- C$_{17}$H$_{15}$N$_{3}$S$_{2}$ in P$\bar{1}$, triclinic: r²SCAN+rVV10 hole mass m$_{h}$ at 29 degrees from [10$\bar{1}$] 19 m₀, hole effective mass at 17° from the normal to the ac plane 37 m₀